Simulation summary

crystal; space group; system; theory; generalised configuration coordinate offset ΔQ between the -1 and -2 charge states [amu^½ Å]; largest atomic displacement between the -1 and -2 charge states [Å]
monoclinic HfO2; P21/c; Rh on Hf's site, net spin 0 μB at charge -1 and 1 μB at charge -2; HISS; 2.63; 0.32